First-principles data

| compound | case | theory | remark | result |
|---|---|---|---|---|
| Co at the [001] Σ13 (510) symmetric tilt grain boundary in fcc Cu | solute coverage of one atom per 0.98 nm² | r²SCAN | this method missed its lab check | segregation energy at the most stable site, relative to a substitutional site in bulk Cu (negative = favorable segregation) -0.12 eV |
| Mg solute at the Cu(111)∥bcc-Ta(110) CSL interface | substituting on the most compressed Cu site, one solute atom per 0.78 nm², matched at 14:10 surface cells, rotated by 10.2°, Ta strained by 3.1% and -2.7% | r²SCAN | not checked against measurements; an idealized interface, with no sites tried inside the Ta | segregation energy ΔE_seg from a bulk Cu substitutional site (negative if bound) 0.10 eV |
| Ti at the coincidence-lattice interface between Cu(111) and Si-terminated 3C-SiC(111) | A = 0.72 nm² per solute, coincidence lattice of 13:9 surface meshes, azimuthal rotation 13.9°, SiC strained by -1.4% and -1.4% | PBEsol | not checked against measurements; an idealized interface, with no sites tried inside the SiC | segregation energy at the most stable site, relative to a substitutional site in bulk Cu (negative = favorable segregation) -0.90 eV |
| Zr at the coincidence interface of Cu(111) with β-Si3N4(0001) | one solute atom per 0.50 nm², matched at 9:1 surface cells, rotated by 0°, Si3N4 strained by -0.3% and -0.3% | r²SCAN | not checked against measurements; an idealized interface, with no sites tried inside the Si3N4 | segregation energy at the most stable site, relative to a substitutional site in bulk Cu (negative = favorable segregation) -1.40 eV |
| Zr at the Cu/TaN coincidence phase boundary, (111) plane of Cu against the Ta-terminated (0001) plane of WC-type TaN | A = 0.66 nm² per solute, coincidence lattice of 4:3 surface meshes, azimuthal rotation 30°, TaN strained by -0.6% and -0.6% | PBEsol | not checked against measurements; an idealized interface, with no sites tried inside the TaN | segregation energy at the most stable site, relative to a substitutional site in bulk Cu (negative = favorable segregation) -0.19 eV |
| Cl at the Cu(111)/N-terminated wurtzite AlN(000-1) coincidence interface | solute occupying the most compressed Cu site, one per 0.72 nm², surface cells matched 13:9, rotated by 13.9°, AlN strained -2.2% and -2.2% | r²SCAN | not checked against measurements; an idealized interface, with no sites tried inside the AlN | segregation energy ΔE_seg from a bulk Cu substitutional site (negative if bound) -1.47 eV |
| Mn at the coincidence interface of Cu(111) with two sheets of graphene | one solute atom per 0.66 nm², matched at 12:13 surface cells, rotated by 16.1°, graphene strained by -1.5% and -1.5% | rev-vdW-DF2 | not checked against measurements; an idealized interface, with no sites tried inside the graphene | segregation energy at the most stable site, relative to a substitutional site in bulk Cu (negative = favorable segregation) 0.09 eV |
| Ru at the coincidence interface of Cu(111) with Ti(0001) | one solute atom per 0.66 nm², matched at 4:3 surface cells, rotated by 30°, Ti strained by -0.6% and -0.6% | PBEsol | not checked against measurements; an idealized interface, with no sites tried inside the Ti | segregation energy at the most stable site, relative to a substitutional site in bulk Cu (negative = favorable segregation) -1.11 eV |
| magnesium at the coincidence-lattice interface of copper (111) with the oxygen-terminated (0001) face of α-quartz SiO2 | substituting for Cu 0.8 Å from the interface plane, towards the SiO2, one solute atom per 0.66 nm², matched at 4:1 surface cells, rotated by 0°, SiO2 strained by 2.8% and 2.8% | r²SCAN | not checked against measurements; an idealized interface, with no sites tried inside the SiO2; the solute relaxes over 1 Å off that site | segregation energy ΔE_seg from a bulk Cu substitutional site (negative if bound) -2.11 eV |
| Au at the Cu(111)/TiN(111) coincidence interface with N-terminated TiN | A = 0.66 nm² per solute, coincidence lattice of 4:3 surface meshes, azimuthal rotation 30°, TiN strained by -2.4% and -2.4% | r²SCAN | not checked against measurements; an idealized interface, with no sites tried inside the TiN | segregation energy at the most stable site, relative to a substitutional site in bulk Cu (negative = favorable segregation) 0.01 eV |
| Ag at the Cu(111)/Ta2N(0001) coincidence interface (trigonal Ta2N, Ta-terminated) | substitutional on Cu (1.0 Å from the interface plane, one solute per 0.72 nm²), 13:9 commensurate cells, misorientation 13.9°, Ta2N strains -1.2% and -1.2% | r²SCAN | not checked against measurements; an idealized interface, with no sites tried inside the Ta2N | segregation energy ΔE_seg from a bulk Cu substitutional site (negative if bound) 0.14 eV |
| Mn impurity at the coincidence interface of (111)-oriented Cu and (110)-oriented W | 1 solute per 1.11 nm², 10:8 surface unit cell match, twist angle 5.3°, W strain -0.3% and -2.3% | PBEsol | not checked against measurements; an idealized interface, with no sites tried inside the W | segregation energy at the most stable site, relative to a substitutional site in bulk Cu (negative = favorable segregation) -0.25 eV |
| Ag impurity at the coincidence interface of (111)-oriented Cu and (0001)-oriented Ru | substituting on the most compressed Cu site, one solute atom per 0.72 nm², matched at 13:12 surface cells, rotated by 16.1°, Ru strained by -2.7% and -2.7% | r²SCAN | not checked against measurements; an idealized interface, with no sites tried inside the Ru | segregation energy ΔE_seg from a bulk Cu substitutional site (negative if bound) 0.05 eV |